DFT results

When the (110) face of NbAs in I41md, No. 109 (7.3 Å slab) is calculated with SevenNet-0 (machine-learned potential), the γ_surf is 1.38 J m-2.
We ran PBE on Ba2SrSnHf4O12 in I4/mmm, No. 139 and found that its average electronic part of the relative permittivity is 5.130, its directionally averaged long-wavelength refractive index is 2.265 and its birefringence n∥ − n⊥ relative to the optic axis is -0.018.
When Mg3ZnS3O in Amm2, No. 38 is calculated with mBJ, the hole effective mass mh* harmonically averaged over directions is 0.660 mₑ.
When Rb2K2SeS4 in Cmm2, No. 35 is calculated with PBE, the electron effective mass m* is 1.76 mₑ.
When ordered Mg0.75Zn0.25S in P-6m2, No. 187 is calculated with MACE-MPA-0 (machine-learned potential), the cell volume per atom is 21.1 Å³ per atom.
We ran r2SCAN+rVV10 on an ultrathin sheet of BO2N in Pmm2, No. 25 (3L) (remark: doubtful) and found that its WF is 7.93 eV.
We ran PBEsol on HfGeSi4N8 in P1, No. 1 and found that its ΔH_mix relative to GeSi2N4 (Cc) and HfSi2N4 (Cc) is 69.66 meV atom⁻¹.
When MoSi in P213, No. 198 is calculated with r2SCAN (remark: doubtful: the average over energy may be far from the value at the Fermi level itself, and can even change the other way), the DOS within ~0.4 eV of EF is 0.607 states/eV per atom.
When an ultrathin sheet of tolbachite (CuCl2) in C2/m, No. 12 (2L) is calculated with r2SCAN+D3(BJ), the ionization potential is 7.13 eV.
We ran HSE06@PBE on the (110) face of half-Heusler LiMgAs (6.6 Å slab) and found that its calculated Eg^dir is 1.964 eV.
When V_Cr⁰ in zincochromite (ZnCr2O4) (periodic cell with 28 atoms) is calculated with PBE0 (remark: not the ground state), the calculated maximum gap around the Fermi energy is 1.629 eV, the calculated E_gap (HOMO-LUMO) is 1.046 eV, the total magnetization of the cell is 18 μB and the largest atomic spin magnetic moment is 2.905 μB.
We ran rev-vdW-DF2 on the (110) face of V2MnCo in P4/mmm, No. 123 (8.1 Å slab) and found that its net magnetic moment μ is 0.11 Bohr magnetons per atom.